Computed values

* Ge$_{7}$C (space group Pmm2, #25), manganese substitutional on germanium (MnGe) (site 1 of 5), 1 out of 56: r²SCAN+rVV10 (remark: doubtful: it includes the strain energy of another functional's geometry) ΔE$_{sub}$ 1.00 eV
* Sn$_{4}$Cu$_{3}$MgCa$_{2}$ (space group C222, #21), hafnium substitutional on calcium (HfCa), 1 out of 6: HSE ΔE$_{sub}$ 1.70 eV
* ThSi2-type yttrium disilicide, hafnium substitutional on yttrium (HfY), 1 out of 10: MS1 ΔE$_{sub}$ 1.46 eV
* BiInMg$_{14}$ (space group P$\bar{6}$m2, #187), calcium substitutional on magnesium (CaMg) (next to 1 Bi, 1 In and 10 Mg), 1 out of 42: optB88-vdW (remark: doubtful: it includes the strain energy of another functional's geometry) ΔE$_{sub}$ -0.57 eV